Calculated properties

When the gas-phase dissociative electron attachment e⁻ + V(vinyl)4 → V(vinyl)3 + C2H3⁻ is calculated with PBE0-D3(BJ)//ωB97X-D3(BJ) (remark: not checked against measurements), the thermochemical threshold energy at 0 K is 1.64 eV.

When the gas-phase ion-pair formation e⁻ + GaF3(SMe2) → GaF3⁻ + Me2S⁺ + e⁻ is calculated with CCSD(T)//ωB97X-D3(BJ) (remark: not checked against measurements), the thermochemical threshold energy at 0 K is 8.19 eV.

We ran CCSD(T)//ωB97X-D3(BJ) on the BF3⁺ + THF + 2 e⁻ channel of gas-phase electron-impact ionization of BF3(thf) (thf: tetrahydrofuran) (remark: not checked against measurements) and found that its thermochemical threshold energy at 0 K is 16.36 eV.

We ran PBE0-D3(BJ)//ωB97X-D3(BJ) on the gas-phase dissociative electron attachment e⁻ + LaH(OEt)2 → LaH(OEt) + OEt⁻ (remark: not checked against measurements) and found that its thermochemical threshold energy at 0 K is 3.09 eV.

We ran CCSD(T)//ωB97X-D3(BJ) on the gas-phase dissociative ionization e⁻ + Mo(allyl)2 → Mo(allyl)⁺ + allyl + 2 e⁻ (remark: not checked against measurements; a large triples correction; a ground state's spin is unsure) and found that its thermochemical threshold energy at 0 K is 9.35 eV.

We ran r²SCAN-D4//ωB97X-D3(BJ) on the free-molecule process YCl3(thf) + e⁻ → YCl2(thf)⁺ + Cl⁻ + e⁻ (thf: tetrahydrofuran) (remark: not checked against measurements) and found that its thermochemical threshold energy at 0 K is 7.31 eV.

We ran PBE0-D3(BJ)//ωB97X-D3(BJ) on the gas-phase dissociative ionization e⁻ + Cr(CO)5(OH2) → Cr(CO)4(OH2) + CO⁺ + 2 e⁻ (remark: not checked against measurements) and found that its thermochemical threshold energy at 0 K is 15.48 eV.

We ran B2GP-PLYP-D3(BJ)//ωB97X-D3(BJ) on the gas-phase dissociative ionization e⁻ + YCl2(OtBu) → YCl2⁺ + OtBu + 2 e⁻ (remark: not checked against measurements) and found that its thermochemical threshold energy at 0 K is 11.83 eV.

We ran r²SCAN-D4//ωB97X-D3(BJ) on the gas-phase dissociative ionization e⁻ + YH(OiPr)2 → YH(OiPr) + OiPr⁺ (rearranged) + 2 e⁻ (remark: not checked against measurements) and found that its thermochemical threshold energy at 0 K is 10.44 eV.

When the gas-phase dissociative ionization e⁻ + PMe2(NEtMe) → PMe(NEtMe) + CH3⁺ + 2 e⁻ is calculated with r²SCAN-D4//ωB97X-D3(BJ) (remark: not checked against measurements), the thermochemical threshold energy at 0 K is 12.80 eV.

We ran PBE0-D3(BJ)//ωB97X-D3(BJ) on the gas-phase dissociative ionization e⁻ + NbF5(PMe3) → NbF5 + PMe3⁺ + 2 e⁻ (remark: not checked against measurements) and found that its thermochemical threshold energy at 0 K is 8.75 eV.

We ran B2GP-PLYP-D3(BJ)//ωB97X-D3(BJ) on the gas-phase dissociative electron attachment e⁻ + MnCp(CO)2(NH3) → MnCp(CO)2⁻ + NH3 (remark: not checked against measurements; the double hybrid and the other functionals disagree; spin-contaminated) and found that its thermochemical threshold energy at 0 K is 0.83 eV.

We ran PBE0-D3(BJ)//ωB97X-D3(BJ) on the gas-phase ion-pair formation e⁻ + AsMe2(NiPr2) → AsMe2⁻ + NiPr2⁺ (rearranged) + e⁻ (remark: not checked against measurements) and found that its thermochemical threshold energy at 0 K is 6.32 eV.

We ran CCSD(T)//ωB97X-D3(BJ) on dissociative electron attachment to gas-phase Co(CO)2(NO)(PH3) producing Co(CO)(NO)(PH3)⁻ and CO (remark: not checked against measurements; some of this molecule's thresholds have a large triples correction) and found that its thermochemical threshold energy at 0 K is 0.54 eV.

We ran B2GP-PLYP-D3(BJ)//ωB97X-D3(BJ) on the gas-phase dissociative electron attachment e⁻ + WOCl4(thf) → WCl4(thf) + O⁻ (thf: tetrahydrofuran) (remark: not checked against measurements) and found that its thermochemical threshold energy at 0 K is 4.89 eV.

We ran PBE0-D3(BJ)//ωB97X-D3(BJ) on the gas-phase dissociative electron attachment e⁻ + P(NH2)(NHtBu)2 → P(NH2)(NHtBu)⁻ + NHtBu (remark: not checked against measurements) and found that its thermochemical threshold energy at 0 K is 2.71 eV.

When the gas-phase ion-pair formation e⁻ + TiCl3(Me-amd) → TiCl3⁻ + Me-amd⁺ (rearranged) + e⁻ (Me-amd: N,N'-dimethylacetamidinato) is calculated with PBE0-D3(BJ)//ωB97X-D3(BJ) (remark: not checked against measurements), the thermochemical threshold energy at 0 K is 9.62 eV.

When the gas-phase ion-pair formation e⁻ + Y(OMe)3 → Y(OMe)2⁺ + OCH3⁻ + e⁻ is calculated with CCSD(T)//ωB97X-D3(BJ) (remark: not checked against measurements), the thermochemical threshold energy at 0 K is 8.76 eV.

We ran r²SCAN-D4//ωB97X-D3(BJ) on the gas-phase dissociative ionization e⁻ + Co(CO)(NO)(py) → Co(CO)(NO)⁺ + pyridine + 2 e⁻ (py: pyridine) (remark: not checked against measurements) and found that its thermochemical threshold energy at 0 K is 9.33 eV.

When the gas-phase ion-pair formation e⁻ + Pt(CO)2(thf) → Pt(CO)2⁻ + THF⁺ + e⁻ (thf: tetrahydrofuran) is calculated with B2GP-PLYP-D3(BJ)//ωB97X-D3(BJ) (remark: not checked against measurements), the thermochemical threshold energy at 0 K is 8.83 eV.

We ran B2GP-PLYP-D3(BJ)//ωB97X-D3(BJ) on the gas-phase dissociative ionization e⁻ + AsMe2(OiPr) → AsMe(OiPr) + CH3⁺ + 2 e⁻ (remark: not checked against measurements) and found that its thermochemical threshold energy at 0 K is 12.38 eV.

When the gas-phase dissociative electron attachment e⁻ + Ru(NH2)(hfac)(CO)2 → Ru(NH2)(hfac)(CO)⁻ + CO (hfac: hexafluoroacetylacetonato) is calculated with B2GP-PLYP-D3(BJ)//ωB97X-D3(BJ) (remark: not checked against measurements), the thermochemical threshold energy at 0 K is -0.82 eV.

When the gas-phase dissociative electron attachment e⁻ + Ni(OH)(dmamp) → Ni(OH)⁻ + dmamp (dmamp: 1-dimethylamino-2-methyl-2-propoxo) is calculated with ωB97M-V//ωB97X-D3(BJ) (remark: not checked against measurements; a ground state's spin is unsure), the thermochemical threshold energy at 0 K is 3.46 eV.

When the gas-phase dissociative ionization e⁻ + Ir(iPr-amd)(C2H4) → Ir(iPr-amd)⁺ + C2H4 + 2 e⁻ (iPr-amd: N,N'-diisopropylacetamidinato) is calculated with PBE0-D3(BJ)//ωB97X-D3(BJ) (remark: not checked against measurements), the thermochemical threshold energy at 0 K is 8.43 eV.

We ran r²SCAN-D4//ωB97X-D3(BJ) on the gas-phase dissociative ionization e⁻ + Mn(SiH3)(CO)4 → Mn(CO)4 + SiH3⁺ + 2 e⁻ (remark: not checked against measurements; a ground state's spin is unsure) and found that its thermochemical threshold energy at 0 K is 10.77 eV.

We ran CCSD(T)//ωB97X-D3(BJ) on the gas-phase dissociative ionization e⁻ + RhCp(C2H4) → RhCp⁺ + C2H4 + 2 e⁻ (remark: not checked against measurements; some of this molecule's thresholds have a large triples correction) and found that its thermochemical threshold energy at 0 K is 8.46 eV.

When non-attaching electron-impact ion-pair formation Fe(CO)3(py) → Fe(CO)3⁻ + pyridine⁺ in the gas phase (py: pyridine) is calculated with r²SCAN-D4//ωB97X-D3(BJ) (remark: not checked against measurements; a ground state's spin is unsure), the thermochemical threshold energy at 0 K is 8.43 eV.

We ran CCSD(T)//ωB97X-D3(BJ) on the gas-phase ion-pair formation e⁻ + SnCl3(NSi2H6) → SnCl3⁻ + NSi2H6⁺ (rearranged) + e⁻ (remark: not checked against measurements) and found that its thermochemical threshold energy at 0 K is 5.13 eV.

When the gas-phase dissociative ionization e⁻ + Te(NH2)(NHtBu) → Te(NH2) + NHtBu⁺ (rearranged) + 2 e⁻ is calculated with r²SCAN-D4//ωB97X-D3(BJ) (remark: not checked against measurements), the thermochemical threshold energy at 0 K is 6.97 eV.

When the gas-phase dissociative electron attachment e⁻ + PMe2(OiPr) → PMe2⁻ + OiPr is calculated with B2GP-PLYP-D3(BJ)//ωB97X-D3(BJ) (remark: not checked against measurements), the thermochemical threshold energy at 0 K is 3.15 eV.

We ran CCSD(T)//ωB97X-D3(BJ) on the gas-phase dissociative ionization e⁻ + NiCpF → NiCp + F⁺ + 2 e⁻ (remark: not checked against measurements) and found that its thermochemical threshold energy at 0 K is 22.57 eV.

We ran CCSD(T)//ωB97X-D3(BJ) on the electron-induced ion-pair dissociation of gaseous Pt(CO)3(PH3) into PH3⁺ and Pt(CO)3⁻ (remark: not checked against measurements) and found that its thermochemical threshold energy at 0 K is 9.24 eV.